| Compound | Case | Method | Electron affinity [eV] |
|---|---|---|---|
| 2H-silicon carbide | (10-10) surface, 16.1 Å slab, dangling bonds saturated with H | r²SCAN | 2.20 |